{"formula": "ordered AgIn0.5Ga0.5Se2", "sg": "#82", "case": "vacancy on the silver sublattice (V_Ag), site 2c at 0 0.5 0.25", "xc": "r2SCAN+rVV10 with HSE06 band edges", "(0/-) thermodynamic transition level above the valence band edge [eV]": 0.05, "(0/-) thermodynamic transition level below the conduction band edge [eV]": 1.13}
{"formula": "chalcopyrite ZnSiAs2", "case": "oxygen incorporated on the arsenic sublattice (O_As)", "xc": "HSE06", "(+/-) thermodynamic transition level above the valence band edge [eV]": 1.19, "(+/-) thermodynamic transition level below the conduction band edge [eV]": 0.57}
{"formula": "KCu2H3Se2O10(1 1 -2) surface", "sg": "#12", "case": "outermost layer half a layer of O, subsurface HO (out of HO2), CuHSeO2 (out of KCuHSe2O2), HO (out of HO2), half a layer of O and Cu, from the bulk band edges", "xc": "HSE06", "electron affinity [eV]": 5.01}
{"formula": "SrPdAu4 intermetallic", "sg": "#187", "case": "(10-11) surface, outermost layer half a layer of Pd, subsurface SrAu2", "xc": "r2SCAN", "electron work function [eV]": 3.64}
{"formula": "rubidium cadmium bromide RbCdBr3", "sg": "#62", "case": "(1 0 0) surface, outermost layer Br, subsurface Rb, from the bulk band edges", "xc": "r2SCAN+rVV10", "electron affinity [eV]": 3.45}
{"formula": "ordered CaI0.5Cl1.5", "sg": "#12", "xc": "r2SCAN+rVV10", "layer thickness between outermost atomic planes [angstrom]": 4.27, "bulk layer spacing d [angstrom]": 6.19, "minimum interlayer atom–atom distance [angstrom]": 3.89}
{"formula": "ortho-II Ba4Y2Cu6O13(0 1 0) surface", "case": "outermost layer Ba (out of Ba2YO2), subsurface Cu3O5, Ba2YO2 and Cu3O4 and, on the other side, outermost layer BaYO2 (out of Ba2YO2), subsurface Cu3O4", "xc": "r2SCAN", "mean E_surf [J m-2]": 1.15, "directionally averaged mean tensile surface stress f [N/m]": 1.4}
{"formula": "sapphire (Al2O3)", "case": "carbon-titanium pair (C_Al–Ti_Al)", "xc": "r2SCAN", "binding energy of the complex (positive means attraction) for C_Al[+] + Ti_Al[+] → (C_Al-Ti_Al)[2+] [eV]": 0.57}
{"formula": "MgBeSi2P4", "sg": "I-4", "case": "Mg on Be's site, in the growth that favours it most", "xc": "r2SCAN with HSE06 band edges", "remark": "Its formation energy is below zero at every Fermi level, so either the crystal takes up this defect in bulk, or a competing phase that would limit it isn't listed", "formation energy with the Fermi level at midgap [eV]": -0.12}
{"formula": "Mg2HgZnSe4", "sg": "I-42m", "case": "Zn vacancy, in the growth that favours it most", "xc": "r2SCAN+rVV10 with HSE06 band edges", "remark": "further charges may be stable", "formation energy (charge +4, Fermi level at VBM) [eV]": 1.55, "formation energy (charge +2, Fermi level at VBM) [eV]": 1.00, "formation energy (charge 0, Fermi level at VBM) [eV]": 2.03, "formation energy (charge -1, Fermi level at VBM) [eV]": 2.90, "formation energy (charge -2, Fermi level at VBM) [eV]": 4.04}
{"formula": "Cd3(BO3)2", "sg": "Pnnm", "case": "(011) surface, ending in O over CdO, from the bulk band edges", "xc": "HSE06", "electron affinity [eV]": 3.28}
{"formula": "Sc4Mg3Ga intermetallic", "sg": "#123", "case": "(0 0 1) surface, outermost layer Sc, subsurface Ga", "xc": "r2SCAN", "electron work function [eV]": 3.46}
{"formula": "BaNiSn2Ge", "sg": "I4mm", "case": "(101) surface, ending in Sn over Ge", "xc": "r2SCAN", "electron work function [eV]": 4.55}
{"formula": "cesium potassium titanium fluoride Cs2KTiF6", "sg": "#71", "case": "(1 0 1) surface, outermost layer half a layer of K, subsurface Cs", "xc": "r2SCAN+U", "remark": "The ionisation energy lies outside the usual range, so it may be wrong", "magnetic moment within the atomic spheres of the uppermost Ti atoms [μ_B]": 0.70}
{"formula": "wurtzite GaN", "sg": "#186", "case": "fluorine-fluorine pair (F_i–F_i)", "xc": "HSE06", "remark": "shallow levels aren't counted", "lowest stable charge state q_min [e]": -2}
{"formula": "SrAs2O6", "sg": "#162", "case": "vacancy on the oxygen sublattice (V_O), in the growth that favours it most", "xc": "r2SCAN with HSE06 band edges", "formation energy with the Fermi level at midgap [eV]": 1.90}